With ωB97M-V//r2SCAN+rVV10, we obtain for the reaction O-H* + Mo(NtBu)2(NMe2)2 → O-Mo(NtBu)2(NMe2)* + HNMe2 (Mo(NtBu)2(NMe2)2 = bis(tert-butylimido)bis(dimethylamido)molybdenum) at a full inhibitor layer of ethanol (bound by EtOH + OH* → C2H5O* + H2O; 5.4 per nm²), less one molecule per cell, on amorphous Al2O3 with 7.2 OH per nm² (1.11 nm² cell) (remark: not checked against measurements; one patch of a glass that a learned potential made; the slab has a lower form; the top may be a constrained point on the way into the layer) a transition-state energy (relative to the separated reactants) of 1.14 eV and a shift of the transition-state energy by the inhibitor (inhibited less uninhibited surface, each at its best site) of 2.39 eV. Calculations on the reaction O-H* + MoOF4 → O-MoF4(OH)* on hydroxylated monoclinic ZrO2(-111), with 4.5 bridging OH per nm² (1.33 nm² cell) with HSE06-D3(BJ)//r2SCAN+rVV10 (remark: r2SCAN+rVV10 missed its lab check on barriers; other bonds change too) yield a transition-state energy (relative to the separated reactants) of -1.45 eV. Calculations on the reaction [C8H11O2Si]* + Mo(CO)6 → [C8H11O2Si]Mo(CO)5* + CO at a full inhibitor layer of trimethoxy(phenyl)silane (bound by SiPh(OMe)3 + H* → SiC8H11O2* + CH4O; 2.1 per nm²), less one molecule per cell, on a-SiO2 with an OH site density of 4.1 sites/nm² (1.45 nm² cell) with ωB97M-V//r2SCAN+rVV10 (remark: not checked against measurements; one patch of a glass that a learned potential made; the reference layer relaxed to a lower form; the slab has a lower form) yield a transition-state energy (relative to the separated reactants) of 0.81 eV, an activation barrier (from the adsorbed state) of 1.57 eV, a reaction energy (from the separated reactants to the adsorbed products) of 0.22 eV and a reaction energy (from the separated reactants to the separated products) of 0.41 eV. With rev-vdW-DF2//r2SCAN+rVV10, we obtain for the reaction Ru(EtCp)2 → C14H17Ru* + H* (by C-H scission; Ru(EtCp)2 = bis(ethylcyclopentadienyl)ruthenium) at a full inhibitor layer of methanethiol (bound by MeSH → CH3S* + ½ H2; 6.3 per nm²), less one molecule per cell, on bare Ru(0001) (1.57 nm² cell) (remark: not checked against measurements) a transition-state energy (relative to the separated reactants) of 0.70 eV, an activation barrier (from the adsorbed state) of 1.37 eV, a shift of the transition-state energy by the inhibitor (inhibited less uninhibited surface, each at its best site) of 2.54 eV and a reaction energy (from the separated reactants to the adsorbed products) of 0.15 eV. Calculations on the reaction Ru(tmm)(CO)3 → C7H5O3Ru* + H* (by C-H scission; Ru(tmm)(CO)3 = tricarbonyl(trimethylenemethane)ruthenium) at a full inhibitor layer of butanethiol (bound by BuSH → C4H9S* + ½ H2; 5.9 per nm²), less one molecule per cell, on pristine Mo(110) (1.54 nm² cell) with optB88-vdW//r2SCAN+rVV10 (remark: not checked against measurements; an unconfirmed saddle) yield a transition-state energy (relative to the separated reactants) of 0.67 eV, an activation barrier (from the adsorbed state) of 1.23 eV and a shift of the transition-state energy by the inhibitor (inhibited less uninhibited surface, each at its best site) of 4.96 eV. With rev-vdW-DF2//r2SCAN+rVV10, we obtain for the reaction O-H* + HfCl4 → O-HfCl3* + HCl at a full inhibitor layer of trimethoxy(propyl)silane (bound by Si(nPr)(OMe)3 + H* → SiC5H13O2* + CH4O; 1.8 per nm²) on TiN(111), with a full layer of O in the places of the next N, and H on one O in three (1.62 nm² cell) (remark: not checked against measurements; an unconfirmed saddle) a transition-state energy (relative to the separated reactants) of 0.37 eV, an activation barrier (from the adsorbed state) of 0.86 eV and a shift of the transition-state energy by the inhibitor (inhibited less uninhibited surface, each at its best site) of 1.25 eV. With rev-vdW-DF2//r2SCAN+rVV10, we obtain for the reaction [C2H3O2]* + Hf(NO3)4 → NO3* + [C2H3O2]Hf(NO3)3* at a full inhibitor layer of acetic acid (bound by AcOH → C2H3O2* + ½ H2; 6.7 per nm²), less one molecule per cell, on pristine Cu(111) (1.48 nm² cell) (remark: not checked against measurements; from a constrained structure, not a true saddle; the top may be a constrained point on the way into the layer) a transition-state energy (relative to the separated reactants) of -0.35 eV. Calculations on the reaction O-H* + Hf(NMe2)4 → O-Hf(NMe2)3* + HNMe2 (Hf(NMe2)4 = tetrakis(dimethylamido)hafnium) at a full inhibitor layer of bis(dimethylamino)dimethylsilane (bound by SiMe2(NMe2)2 + H* → SiC4H12N* + C2H7N; 2.0 per nm²) on (0001) surface of β-Si3N4 with 6.0 OH and 6.0 NH groups per square nanometre (1.50 nm² cell) with rev-vdW-DF2//r2SCAN+rVV10 (remark: not checked against measurements; a higher saddle may lie on the way; from a constrained structure, not a true saddle; the slab has a lower form) yield a transition-state energy (relative to the separated reactants) of 1.98 eV, an activation barrier (from the adsorbed state) of 2.52 eV and a shift of the transition-state energy by the inhibitor (inhibited less uninhibited surface, each at its best site) of 2.85 eV.